Computed values

r²SCAN predicts that the (101̄0) surface of ReB2-type tungsten diboride (7.6 Å slab) has an electron work function of 4.3 eV.
MGGAC gives the (100) surface of Zr4NiCu (I422) (13.1 Å film) (remark: doubtful: the average over energy may be far from the value at the Fermi level itself, and can even change the other way) an electronic density of states near the Fermi level (within about 0.2 eV) of 1.049 states/eV per atom.